{"formula": "tetragonal Ni5PdSe8", "sg": "#119", "case": "Se_i (q = 0), 28 atoms/cell", "xc": "PBEsol", "electronic DOS in a window of about ±0.4 eV centered on the Fermi energy [states/eV per atom]": 0.565}
{"formula": "FrMnBr3", "sg": "P63/mmc", "case": "(10-10) surface, 13.2 Å film", "xc": "HSE06", "remark": "not the ground state", "average distance from each atom to its closest neighbor [Å]": 2.916, "film thickness t from the outermost nuclear positions [Å]": 11.09, "minimum distance between any two atoms [Å]": 2.668}